The 193Ir Mössbauer spectrum of orthorhombic ZnIrCa [Imma, orthorhombic] was studied in DFT (r2SCAN), where its quadrupole splitting ΔE_Q of Ir equals -4.91 mm/s, its V_zz at the Ir nucleus equals -31.8 ×10²¹ V/m² and its asymmetry parameter of the electric field gradient at Ir equals 0.03.
Within DFT (r2SCAN), the 197Au Mössbauer spectrum of monoclinic Au2PdCa8 [C2/m, monoclinic] is found to have a quadrupole splitting ΔE_Q of Au of 0.33 mm/s, a V_zz at the Au nucleus of 3.06 ×10²¹ V/m² and an asymmetry parameter of the electric field gradient at Au of 0.24.
Within DFT (r2SCAN), the 193Ir Mössbauer spectrum of rhombohedral Pt2IrRhLa6 [R3, rhombohedral] is found to have a quadrupole splitting ΔE_Q of Ir of -0.34 mm/s, a V_zz at the Ir nucleus of -2.19 ×10²¹ V/m² and an asymmetry parameter of the electric field gradient at Ir of 0.00.
The 197Au Mössbauer spectrum of monoclinic GaAuS2 [Cc, monoclinic] was studied in DFT (r2SCAN), where its quadrupole splitting ΔE_Q of Au equals -4.92 mm/s, its V_zz at the Au nucleus equals -45.8 ×10²¹ V/m² and its asymmetry parameter of the electric field gradient at Au equals 0.28.
Within DFT (r2SCAN), the 197Au Mössbauer spectrum of cubic Au3Bi4O12 [Im-3, cubic] is found to have a quadrupole splitting ΔE_Q of Au of 1.60 mm/s, a V_zz at the Au nucleus of 15.0 ×10²¹ V/m² and an asymmetry parameter of the electric field gradient at Au of 0.18.
The 119Sn Mössbauer spectrum of rhombohedral SnCe3Na3S8 [R-3m, rhombohedral] was studied in r²SCAN+rVV10, where its quadrupole splitting ΔE_Q of Sn equals 0.09 mm/s, its V_zz at the Sn nucleus equals -1.10 ×10²¹ V/m² and its asymmetry parameter of the electric field gradient at Sn equals 0.00.
Within DFT (r2SCAN), the 197Au Mössbauer spectrum of rhombohedral Zn3Au6Ca2 [R-3c, rhombohedral] is found to have a quadrupole splitting ΔE_Q of Au of 1.91 mm/s, a V_zz at the Au nucleus of 16.7 ×10²¹ V/m² and an asymmetry parameter of the electric field gradient at Au of 0.69.
The 197Au Mössbauer spectrum of orthorhombic AuPt2Ca6 [Immm, orthorhombic] was studied in DFT (r2SCAN), where its quadrupole splitting ΔE_Q of Au equals 0.27 mm/s, its V_zz at the Au nucleus equals 2.56 ×10²¹ V/m² and its asymmetry parameter of the electric field gradient at Au equals 0.13.
Within DFT (r2SCAN), the 193Ir Mössbauer spectrum of SrIr3Si7 [R-3c] is found to have a quadrupole splitting ΔE_Q of Ir of 1.03 mm/s, a V_zz at the Ir nucleus of 5.96 ×10²¹ V/m² and an asymmetry parameter of the electric field gradient at Ir of 0.88.
Within DFT (r2SCAN), the 197Au Mössbauer spectrum of tetragonal Ga10AuLa2 [I4/mmm, tetragonal] is found to have a quadrupole splitting ΔE_Q of Au of 0.46 mm/s, a V_zz at the Au nucleus of 4.38 ×10²¹ V/m² and an asymmetry parameter of the electric field gradient at Au of 0.00.
The 197Au Mössbauer spectrum of AuBr [P42/ncm] was studied in r²SCAN+rVV10, where its quadrupole splitting ΔE_Q of Au equals -2.61 mm/s, its V_zz at the Au nucleus equals -23.8 ×10²¹ V/m² and its asymmetry parameter of the electric field gradient at Au equals 0.44.
Within DFT (r2SCAN), the 193Ir Mössbauer spectrum of tetragonal GaIrMg [I4mm, tetragonal] is found to have a quadrupole splitting ΔE_Q of Ir of -2.42 mm/s, a V_zz at the Ir nucleus of -15.7 ×10²¹ V/m² and an asymmetry parameter of the electric field gradient at Ir of 0.00.
Within DFT (r2SCAN), the 197Au Mössbauer spectrum of tetragonal Au2Ag9Sb [P4/mmm, tetragonal] is found to have a quadrupole splitting ΔE_Q of Au of 0.23 mm/s.
The 197Au Mössbauer spectrum of tetragonal Bi3AuPd4Ba2 [P-4m2, tetragonal] was studied in r²SCAN+rVV10, where its quadrupole splitting ΔE_Q of Au equals 1.54 mm/s, its V_zz at the Au nucleus equals 14.6 ×10²¹ V/m² and its asymmetry parameter of the electric field gradient at Au equals 0.00.
Within DFT (r2SCAN), the 197Au Mössbauer spectrum of CaCuAuSi2 [I-4m2] is found to have a quadrupole splitting ΔE_Q of Au of -0.48 mm/s, a V_zz at the Au nucleus of -4.51 ×10²¹ V/m² and an asymmetry parameter of the electric field gradient at Au of 0.00.
Within DFT (r2SCAN), the 197Au Mössbauer spectrum of Sc2AuSi2 [P4/mbm] is found to have a quadrupole splitting ΔE_Q of Au of -0.43 mm/s, a V_zz at the Au nucleus of -4.08 ×10²¹ V/m² and an asymmetry parameter of the electric field gradient at Au of 0.00.